DFT results

PET-OMat-S (machine-learned potential) run on TiTa2VO8 (P2/m) finished: VRH shear modulus G = 81.40 GPa, modulus of elasticity (Hill average) = 212.0 GPa, maximum zone-centre phonon frequency ω_max of the modelled cell = 777.0 cm⁻¹, Hill-averaged Poisson ratio = 0.302, polycrystalline longitudinal sound velocity = 6.422 km s⁻¹, aggregate shear-wave velocity VS = 3.419 km s⁻¹
HSEsol run on SnGeSc2Sb2S8 (C222) finished: calculated electronic band gap = 0.4 eV
GGA-PBE run on bcc Nb, (110) face, 14.0 Å thick finished: average nearest-neighbor distance = 2.799 Å, slab thickness between the outermost nuclei = 11.48 Å, closest atom–atom distance = 2.775 Å
PET-OMAD-S (machine-learned potential) run on In3Al3P2Sb4 (P3m1), neutral phosphorus vacancy (V_P) (site 2 of 2), 36-atom cell, chemical potentials of the pure elements finished: E_form = 2.4 eV
GGA-PBEsol run on Sn4GeSi3 (R3m), at a (0001) biaxial strain of +1% finished: N(E) within ~0.4 eV of EF = 0.204 states/eV per atom
GGA-PBE run on Zr2OsCu (P4/mmm) finished: ΔHf = -0.3 eV per atom
vdW-DF-cx run on PdNi (Pmmn), (100) face, 6.7 Å thick finished: N(E) within ~0.2 eV of EF = 1.864 states/eV per atom, near-EF spin polarization = -76.51 %, max. atomic spin moment ms = 0.891 Bohr magnetons
LDA run on PdAu2Cu5 (P4/mmm), silver substitutional on gold (Ag_Au) (next to 8 Cu and 4 Pd), site fraction 1/8 finished: N(E) within ~0.4 eV of EF = 0.279 states/eV per atom
PET-MAD-S 1.6 (machine-learned potential) run on WMoN2 (P63/mmc) finished: VRH shear modulus G = 169.4 GPa, modulus of elasticity (Hill average) = 427.5 GPa, elastic stiffness coefficient c11 = 489.6 GPa, elastic stiffness coefficient c12 = 215.7 GPa, elastic stiffness coefficient c13 = 171.3 GPa, elastic stiffness coefficient c33 = 596.7 GPa
PET-MAD-S 1.6 (machine-learned potential) run on ZnSiBi2 (R3m), (11-20) face, 6.8 Å thick finished: E_surf = 0.3 J m⁻²
GGA-PBE run on Ni2AsI (P-6m2), (11-20) face, 3.7 Å thick finished: N(E) within ~0.2 eV of EF = 1.035 states/eV per atom
GGA-PBEsol run on TiW3 (C2/m), (100) surface, 13.4 Å film finished: work function Φ = 4.8 eV